r2SCAN meta-GGA predicts that Li2AlF5 (space group P-1) has a formation energy of -3.50 eV per atom.